Calculated properties

Formula & Symmetry & System & Functional & Result \\
\hline
Ga$_4$Al$_2$SbPAs$_4$ & C2 & (001)-plane biaxial strain: +2% & LDA & electron effective mass m* 0.04 mₑ \\
CoNiGeSi & P2$_1$ & +3.6% [010] uniaxial strain, lateral dimensions fixed & GGA-PBE & ⟨d$_{NN}$⟩ 2.357 Å; shortest Co–X distance (X in the first shell) 2.318 Å; longest center-to-vertex distance in the Co coordination polyhedron 2.915 Å \\